Simulation summary

Task: estimate the transition-state theory on ωB97M(2)//PBE0-D3(BJ) result for the gas-phase reaction Ga(NEt2)3 + NH3 → Ga(NH2)(NEt2)2 + HNEt2 (remark: not checked against measurements; the reactants first form a complex; the barrier from the reactants' complex may be much higher).
Answer: log10 of the rate per molecule in s⁻¹ under 100 Pa of the co-reactant (200 °C) 1.5, log10 of the rate per molecule in s⁻¹ under 100 Pa of the co-reactant (300 °C) 1.5 and log10 of the rate per molecule in s⁻¹ under 100 Pa of the co-reactant (400 °C) 1.6

Q: What does B3LYP-D4/C-PCM with no outer waters give for the [Ca(HO₂)(H₂O)₆]⁺ cation in water (distorted dodecahedral, singlet, ligand bound by 1 O and 1 OH, protonated at coordinated O; ligand, in any protonation state: peroxide)?
A: The O-H bond length of the most positive H is 0.969 Å, the zero-point energy is 411.7 kJ/mol and the coordination number of Ca is 8.

Q: What does rev-vdW-DF2 give for the reaction AlClF2* → AlF2* + Cl* on Al/Ni-terminated NiAl(110) (remark: this method missed its lab check; the saddle has no imaginary mode on a rigid slab)?
A: The activation barrier from the adsorbed reactant is 0.53 eV and the energy of the transition state relative to the gas-phase reactant is -1.37 eV.

Q: What does r2SCAN ΔSCF on r2SCAN+rVV10 geometries give for a C atom (bonded to 3 H and C; one of 3 alike) of intact adsorbed GaEt3 on clean Mo(110) (at a coverage of 0.89/nm²) (remark: not checked against measurements; at best metastable, as a reacted form is lower)?
A: The core-level C 1s binding-energy shift (relative to C bonded to 3 H and C in gaseous GaEt3, after adding the adsorbate-free surface's work function) is -1.06 eV, the initial-state part of the C 1s shift (relative to C bonded to 3 H and C in gaseous GaEt3, after adding the adsorbate-free surface's work function) is 1.13 eV and the final-state (screening) part of the C 1s shift (relative to C bonded to 3 H and C in gaseous GaEt3, after adding the adsorbate-free surface's work function) is -2.19 eV.

Q: What does r2SCAN meta-GGA give for a palladium-on-zirconium substitution (Pd(Zr)) in monoclinic zirconia (ground-state structure at each charge state q) (remark: not checked against measurements)?
A: The lowest principal value of the elastic dipole (positive if it expands the crystal) (charge 0) is -10.5 eV, the middle principal value of the elastic dipole (positive if it expands the crystal) (charge 0) is -1.4 eV and the highest principal value of the elastic dipole (positive if it expands the crystal) (charge 0) is 3.9 eV.

Task: estimate the r2SCAN molecular dynamics result for one impact of a neutral 5 eV H atom on SiO₂ (amorphous, 1.4 free OH/nm²) (normal impact, in-plane distance from the aim point 0.34 Å for O (depth 0.6 Å) and 1.46 Å for Si (depth 1.2 Å), sample at 0 K, depths referenced to the topmost host atom, negative outward) (remark: one trajectory, not a mean; a learned potential made the glass).
Answer: depth of the projectile (at 12.4 fs) -0.18 Å, depth of the projectile (at 14.7 fs) -0.38 Å, depth of the projectile (at 17 fs) -0.57 Å and depth of the projectile (at 19.3 fs) -0.77 Å

Q: What does CCSD(T)//ωB97X-D3(BJ) give for the electron-induced cleavage of a free CF₃SH molecule into neutral CF₃, the SH⁺ fragment ion and 2 outgoing electrons (parent molecule: trifluoromethanethiol) (remark: not checked against measurements)?
A: The thermochemical threshold energy at 0 K is 13.62 eV.

Task: estimate the DD-PBE0 result for a single F-for-O substitution in amorphous-phase InGaZnO₄ (average over sites) (remark: a learned potential made the glass; not checked against measurements).
Answer: reaction energy of filling the O vacancy (negative if favourable) (from ½F2, charge 0 when empty and +1 when filled, Fermi level at the conduction band minimum) -4.10 eV and reaction energy of filling the O vacancy (negative if favourable) (from ½F2, charge +2 when empty and +1 when filled, Fermi level at the conduction band minimum) -4.97 eV

Q: What does B2GP-PLYP-D3(BJ)//ωB97X-D3(BJ) give for the gas-phase dissociative electron attachment e⁻ + S(OH)(OiPr) → S(OiPr)⁻ + OH (remark: not checked against measurements)?
A: The thermochemical threshold energy at 0 K is 1.41 eV.

Q: What does RPBE give for diffusion of interstitial helium in aluminum (Al) (path: the lowest for long-range travel) (remark: a rival form or path lies close; the same calculation in PBEsol missed its lab check)?
A: The migration volume (positive if pressure raises the barrier) is 2.2 Å³, the slope of the migration barrier with tensile biaxial strain in the (111) plane (minimum over orientations) is -67 meV/%, the slope of the migration barrier with tensile biaxial strain in the (111) plane (maximum over orientations) is 7 meV/% and the slope of the migration barrier with tensile strain under uniaxial stress along [100] is -3 meV/%.

Task: estimate the r2SCAN+rVV10 result for the etch reaction 1/2 Cu2O(s) + HCOOH(g) → Cu(HCOO)(g) + 0.5 H2O(g) of bulk crystalline Cu₂O (Pn-3m).
Answer: overall reaction energy per atom removed 2.65 eV

Task: estimate the CCSD(T)//PBE0-D3(BJ) result for the gas-phase reaction VOCl3 → VCl3 + O (remark: not checked against measurements; the program warned about an electronic state).
Answer: bond dissociation enthalpy at 298 K 571.4 kJ/mol